compound, space group, system, method, remark, result
a-GeO2, -, "reaction Ge-O + HCl → Ge-Cl + H-O of one molecule with one Ge-O bond, at one 1.74 Å bond picked for a low product, with the attacked Ge bonded to 4 O, and the leaving O to 2 Ge at an angle of 136° to the bond", rev-vdW-DF2 on r2SCAN+rVV10 geometries, the same calculation in r2SCAN+rVV10 missed its lab check on reaction energies; a learned potential made the glass; the attacked bond doesn't fully break, "reaction energy ΔE referenced to the isolated molecule and the bare glass, negative if favorable -0.91 eV"
a Ga dangling bond (backed by two As and one O) near the interface of Al2O3 on cation-terminated In0.5Ga0.5As(001), -, "0.5 Å into the In0.5Ga0.5As from interface 2, the lower cation-terminated (001) face of In0.5Ga0.5As against Al2O3, total charge 0, reaction: Ga-F + H2O → Ga-OH + HF", HISS, one path at one site in one model; an end point may not be fully relaxed; the path dips below its start; the path dips below its end; not checked against measurements, reaction energy -0.18 eV
tetragonal Ti2CN, #141, "Mg_i migration, an ordered alloy", DFT-r2SCAN, -, Bader charge on Mg at the saddle point 1.59 e; μ(Mg) at the transition state 0 μB; transition-state relaxation volume 20.8 Å3; minimum Mg-N distance at the transition state 1.81 angstrom; minimum Mg-C distance at the transition state 1.92 angstrom; minimum Mg-Ti distance at the transition state 2.08 angstrom
perovskite SrHfO3 with 1 Zn for Hf and 2 La for Sr in 8 formula units, -, "lowest arrangement found, stress-free, space group P1, pseudocubic axes a ≤ b ≤ c", r2SCAN+rVV10, not checked against measurements, "lattice parameter along the a axis 4.062 angstrom; b-axis lattice constant 4.067 angstrom; cell parameter along the c axis 4.069 angstrom; V_cell/Z 67.22 Å3; mean octahedron–anion–octahedron bond angle 155.1 degrees; largest deviation of α, β or γ from 90° 0.5 degrees"
"H/Si0.5Ge0.5(100)-(2×1) with two H per dimer, one on each atom", -, "F atom (in F3S; bonded to S; F-S 1.59 Å) of reacted SF4 (split into F3S (on Ge) and F (on Si)), coverage 0.82 per nm²", r2SCAN+rVV10, one random arrangement of the alloy; other products may be lower, height h above the top non-H atom of the adsorbate-free slab 2.8 angstrom
tetragonal zinc orthostannate (Zn2SnO4), #91, Sn-site In (In_Sn), DD-RSH-CAM, a charge may not be stable; the carriers may be the host's own; the host's gap may be too wide; this method missed its lab check, (0/1+) level relative to the valence band maximum 1.72 eV; (0/1+) level's depth below the conduction band minimum 3.06 eV
"HF-dosed β-Si3N4(0001) with 6.0 nm⁻² NH2 and 6.0 nm⁻² NH, at HF coverage 5.3 nm⁻²", -, 1.50 nm² cell, r2SCAN+rVV10, -, "⟨q_Bader⟩ before modification, surface N sites taking up 2 added H -1.57 e; q_N from Bader analysis, averaged over surface N with 2 bonded added H, after modification -1.16 e"
"orthorhombic antipolar HfO2 (space group No. 61, Pbca) containing lanthanum on 9.38% and phosphorus on 9.38% of its cation sites", -, "stress-free, one quasi-random Hf26La3P3O64 cell", DFT (LDA), not checked against measurements, shortest axis of the pseudocubic unit cell 4.985 angstrom; middle pseudocubic lattice parameter 5.019 angstrom; longest pseudocubic lattice constant 5.256 angstrom